- amorphous InGaZnO4 with a low mass density of 4.75 g cm⁻³, In atom (bonded to 6 O; 2.72 Å from the defect) at interstitial H (charge +1; as a hydroxyl; nearest metals Ga at 2.4 Å, In at 2.7 Å, Ga at 3.3 Å, Zn at 3.5 Å and Ga at 3.7 Å): HSE06 on r2SCAN geometries (remark: such values missed their lab check, which had only other elements; a learned potential made the glass) ¹¹⁵In C_Q -248 MHz